DFT results

## InNi$_4$Pr (space group #216)
r²SCAN results
density: 9.08 g/cm³
energy above competing phases: 31 meV/atom
states at Fermi level: 0.58 per eV per atom

## layered perovskite TiYLiO$_4$ (space group #113)
r²SCAN+rVV10 results
density: 4.36 g/cm³
energy above competing phases: 28 meV/atom
cohesive energy: 6.57 eV/atom

## NiBaKF$_7$ (space group #11), no spin
r²SCAN+U results
density: 4.03 g/cm³

## AlAgSeS (space group #156)
r²SCAN+rVV10 results
density: 5.21 g/cm³
energy above competing phases: 67 meV/atom
cohesive energy: 3.91 eV/atom

## rhombohedral BiI$_3$
r²SCAN+rVV10 results
density: 5.70 g/cm³
cohesive energy: 2.24 eV/atom
experiment: density = 5.64 g/cm³ (293 K), cohesive energy = 1.62 eV per atom (heats of formation)

## PtSrBaNa (space group #156)
r²SCAN+rVV10 results
density: 4.37 g/cm³
energy above competing phases: 55 meV/atom
cohesive energy: 3.31 eV/atom
states at Fermi level: 0.61 per eV per atom

## TaTl$_3$S$_4$ (space group #217)
r²SCAN+rVV10 results
density: 6.84 g/cm³
energy above competing phases: -34 meV/atom
cohesive energy: 4.25 eV/atom

## Ga$_2$Fe (space group #70)
r²SCAN results
density: 7.92 g/cm³
cohesive energy: 3.46 eV/atom

## VScGe (space group #139)
r²SCAN results
density: 5.48 g/cm³
cohesive energy: 4.85 eV/atom
states at Fermi level: 0.643 per eV per atom

## LiBO$_2$ (space group #122)
r²SCAN results
density: 2.90 g/cm³
energy above competing phases: -25 meV/atom
cohesive energy: 5.92 eV/atom
experiment: LiBO2 (P21/c): density = 2.18 g/cm³

## V$_2$ScK$_3$O$_8$ (space group #164)
r²SCAN results
density: 3.06 g/cm³
energy above competing phases: -36 meV/atom
cohesive energy: 5.55 eV/atom

## Be$_2$Th (space group #191)
r²SCAN results
density: 7.71 g/cm³
energy above competing phases: 226 meV/atom
cohesive energy: 4.41 eV/atom
states at Fermi level: 1.17 per eV per atom

## ZnAl2Se2S2 (space group P-4m2)
r²SCAN+rVV10 results
density: 3.54 g/cm³
cohesive energy: 3.90 eV/atom

## Hf2N2ICl (space group P-3m1)
r²SCAN+D4 results
density: 7.97 g/cm³

## MnCo4ZnGe2 (space group P4/mmm)
r²SCAN results
density: 9.03 g/cm³
energy above competing phases: 40 meV/atom
cohesive energy: 4.04 eV/atom
states at Fermi level: 0.43 per eV per atom

## NbInS$_2$ (space group #187)
GGA-PBE results
density: 5.28 g/cm³
energy above competing phases: -7 meV/atom
cohesive energy: 4.77 eV/atom
states at Fermi level: 0.41 per eV per atom